DFT results

According to r2SCAN+rVV10, an N atom (bonded to 2 C and Hf, and to In of the surface) of intact adsorbed Hf(NMe2)4 on bare amorphous InGaZnO4 (coverage 0.86 per nm²) (remark: one small patch, and a learned potential made the glass; partly dissociated, with a bond stretched by over 18%) has a smallest bond length d(N–C) of 1.47 Å, a distance from N to its farthest bonded C neighbor of 1.48 Å, an interatomic distance between bonded N and Hf atoms of 2.41 Å, a length of the N-In bond to the substrate of 2.20 Å and a perpendicular height above the outermost heavy atom of the adsorbate-free substrate of 0.7 Å. At the r2SCAN+rVV10 level, an N atom (in C2H6N; bonded to 2 C, and to 2 Ru of the surface) of the adsorbed product of the step Ti(NMe2)4 → Ti(NMe2)3* + NMe2* on (2×2)-O_hcp/Ru(0001) at θ_O = 0.25 (at a coverage of 0.99/nm²) (remark: the product may have lower forms) shows a smallest bond length d(N–C) of 1.46 Å, a distance from N to its farthest bonded C neighbor of 1.47 Å, a closest N–Ru contact distance to the surface of 2.10 Å, a d_max(N–Ru) to the surface of 2.13 Å and a perpendicular height above the outermost heavy atom of the adsorbate-free substrate of 0.6 Å. According to r2SCAN+rVV10, an N atom (bonded to 2 C and Si; one of 2 alike) of intact adsorbed SiH(NMe2)3 on hydroxylated monoclinic HfO2(-111) surface (2.3 terminal OH/nm², 2.3 bridging OH/nm²) (at a coverage of 0.76/nm²) has a smallest bond length d(N–C) of 1.45 Å, a distance from N to its farthest bonded C neighbor of 1.46 Å, an interatomic distance between bonded N and Si atoms of 1.71 Å and a perpendicular height above the outermost heavy atom of the adsorbate-free substrate of 2.5 Å. According to r2SCAN+rVV10, an N atom (in C16H42N4Zr; bonded to 2 C and Zr; one of 2 alike) of reacted Zr(NEt2)4 (turned into C16H42N4Zr (with H2 from the slab, on O)) on silanol-terminated SiO2 (α-cristobalite, (101) face) with 4.9 single ≡Si–OH sites per nm² (at a coverage of 0.61/nm²) (remark: other products may be lower) has a smallest bond length d(N–C) of 1.45 Å, a distance from N to its farthest bonded C neighbor of 1.46 Å, an interatomic distance between bonded N and Zr atoms of 2.02 Å and a perpendicular height above the outermost heavy atom of the adsorbate-free substrate of 2.1 Å. According to r2SCAN+rVV10, an N atom (bonded to 2 C and Zr) of intact adsorbed Zr(NMe2)4 on bare Rh(111) (coverage 1.01 per nm²) has a smallest bond length d(N–C) of 1.44 Å, a distance from N to its farthest bonded C neighbor of 1.45 Å, an interatomic distance between bonded N and Zr atoms of 2.11 Å and a perpendicular height above the outermost heavy atom of the adsorbate-free substrate of 4.6 Å. According to r2SCAN+rVV10, an N atom (in C6H18N3Zr; bonded to 2 C and Zr, and to Al of the surface; one of 2 alike) of reacted ZrCp(NMe2)3 (split into C6H18N3Zr (on Al and O) and C5H5 (on Al)) on pristine α-Al2O3(0001) (at a coverage of 0.73/nm²) (remark: other products may be lower) has a smallest bond length d(N–C) of 1.47 Å, a distance from N to its farthest bonded C neighbor of 1.48 Å, an interatomic distance between bonded N and Zr atoms of 2.34 Å, a length of the N-Al bond to the substrate of 1.91 Å and a perpendicular height above the outermost heavy atom of the adsorbate-free substrate of 2.2 Å.